Formula, Method, Remark, Result
ZrO2(110) [Fm-3m]/AlF3(01-12) [R-3c], r²SCAN+rVV10 with HSE06 band edges, -, ΔEv (ZrO2 relative to AlF3) 7.70 eV; ΔEc (ZrO2 relative to AlF3) 1.95 eV
"Si(111) [Fd-3m] on top of RbErO2(0001) [R-3m], fit 2", r²SCAN+rVV10, -, shortest interatomic distance across the interface 3.86 angstrom
Fm-3m TiN(100) on P2/c GdTaO4(010), r²SCAN+rVV10, this method failed a lab check: work of separation, work of separation W_sep 0.747 J m-2
HfO2(111) [Fm-3m] on top of ZrO2(101) [P4_2/nmc], r²SCAN+rVV10, -, work of separation W_sep 3.02 J m-2; shortest interatomic distance across the interface 2.07 angstrom; interface dipole 0.176 eV